DFT results

CH3C(O)O adsorbed on Rh(111) by RPBE//rev-vdW-DF2 (remark: the same calculation in rev-vdW-DF2 missed its lab check) -> ΔE_f (vs. CH4(g), H2O(g), H2(g)) 2.50 eV
neutral Si–O bond hydrolysis in Si(OH)3–OSiF3 (SiO2 cluster model) in water, neat H₂O, associative path, 3 added explicit H₂O by PBE0-D3(BJ)/SMD//B3LYP-D4 (remark: this method missed its lab check; the change with temperature is unreliable) -> log10(k_Eyring/s⁻¹) per bond at 80 °C in pure water 0.5, log10(k_Eyring/s⁻¹) per bond at 160 °C in pure water 1.0
wurtzite-structure GaN with an overall cation-site Sc fraction of 33.3% and the dopants placed only in every other basal plane, no applied stress or strain, Ga32Sc16N48 cell, mono-domain by HSE06 hybrid DFT (remark: not checked against measurements) -> elastic stiffness coefficient c11 (Voigt notation) 294 GPa, elastic stiffness coefficient c12 (Voigt notation) 128 GPa, elastic stiffness coefficient c13 (Voigt notation) 118 GPa, elastic stiffness coefficient c33 (Voigt notation) 264 GPa, elastic stiffness coefficient c44 (Voigt notation) 72 GPa
the gas-phase dissociation TaOI2 → TaI2 + O by r²SCAN-D4//ωB97X-D3(BJ) (remark: not checked against measurements; a ground state's spin is unsure) -> bond dissociation energy D_0 8.29 eV
the aqueous cleavage of the B-O bond of B(OH)2-OSi(OH)3 (a cluster model of borosilicate glass) by HF, 3 further explicit waters, etchant at 1 mol/L, associative path by LC-ωPBE-D3(BJ)/SMD//B3LYP-D4 (remark: this method missed its lab check) -> Δ‡G at 25 °C (greatest increase from the reactants or any preceding local minimum) 52.5 kJ mol⁻¹, lg(k/s⁻¹) per bond from Eyring theory at 25 °C and c(etchant) = 1 mol/L 3.6
gaseous C2F5COF, name: pentafluoropropionyl fluoride by B2GP-PLYP-D3(BJ)//ωB97X-D3(BJ) (remark: not checked against measurements) -> vertical detachment energy (VDE) of the anion 1.84 eV
one ruthenium atom on an unsupported, defect-free monolayer of InSe by rev-vdW-DF2 on r²SCAN+rVV10 geometries (remark: the same calculation in r2SCAN+rVV10 missed its lab check; may not be converged) -> relative energy of the permeation transition state (reference: isolated atom) -1.96 eV
amorphous Si3N4 with surface densities of 4.3 NH2 and 4.3 NH per nm², reaction N-H* + Hf(MeCp)2Me(OMe) → N-Hf(MeCp)2Me* + MeOH (Hf(MeCp)2Me(OMe) = methoxo(methyl)bis(methylcyclopentadienyl)hafnium) at a full inhibitor layer of acetic acid (bound by AcOH + NH2* → C2H3O2* + NH3; 4.3 per nm²), 1.16 nm² supercell, gas pressure 10 Pa by transition-state theory on r²SCAN+rVV10 (remark: not checked against measurements; a spectator ligand has slipped on or left its metal; its edge-sharing tetrahedra may be unusually reactive; one patch of a glass that a learned potential made; the slab has a lower form; with estimated vibrations) -> log10(net TOF / s⁻¹) at 150 °C, without competing reactions -23.4, log10(net TOF / s⁻¹) at 250 °C, without competing reactions -19.9, log10(net TOF / s⁻¹) at 350 °C, without competing reactions -17.5